Computed values

formula  space group  method  average volume per atom [Å³/atom]
La2Np3O8Se  P-3m1, trigonal  r²SCAN+U  15.9
ordered Hf3Te1.5S0.5  P4mm, tetragonal  DFT (PBEsol)  22.4
GaAlTeO6  Cmmm  hybrid DFT (HSE06)  9.9
BaScHfSbSe6  Pc, monoclinic  HSEsol  26.6